First-principles data

According to rev-vdW-DF2, Cu(hfac)(cod) adsorbed on Al-terminated θ-CuAl2(001) precovered with 3.8 C2H5 per nm² (1.83 nm² cell, cod: 1,5-cyclooctadiene, hfac: hexafluoroacetylacetonate) (remark: the layer rearranges into a higher form than its reference, and a lower one may exist; an adsorbed state may be short-lived; it may split as it lands) has a Cu-O bond length of the adsorbed species of 2.12 Å and a maximum C-F bond length within the adsorbate of 1.37 Å.